Simulation summary

When p-type carriers in HfSnSi$_2$O$_7$ in C2, no. 5 is calculated with r2SCAN+SOC, the S at carrier concentration 1e+18 cm⁻³ and T = 300 K is 673 μV K⁻¹, the S at carrier concentration 1e+19 cm⁻³ and T = 300 K is 475 μV K⁻¹, the S at carrier concentration 1e+20 cm⁻³ and T = 300 K is 281 μV K⁻¹ and the S at carrier concentration 1e+21 cm⁻³ and T = 300 K is 112 μV K⁻¹.